{"compound": "trigonal WMoSi", "space_group": "P3m1", "method": "revPBE", "electronic DOS in a window of about ±0.2 eV centered on the Fermi energy [states/eV per atom]": 0.781, "⟨vF⟩ [10⁵ m/s]": 3.263}